First-principles data

Calculations on double hexagonal close-packed La with optB86b-vdW yield a La spin moment of 0.00 Bohr magnetons.